We ran GGA-PBE on the (0001) surface of IrMn3 in P6_3/mmc, No. 194 (8.1 Å film) (remark: doubtful) and found that its specific surface energy is 2.64 J m⁻².
We ran PW91 on the (001) surface of low cristobalite (SiO2) (8.9 Å film) (remark: doubtful: it includes the strain energy of another functional's geometry) and found that its specific surface energy is 1.94 J m⁻². Experimentally, SiO2 (phase not stated) has a mean surface energy of 0.287 J/m².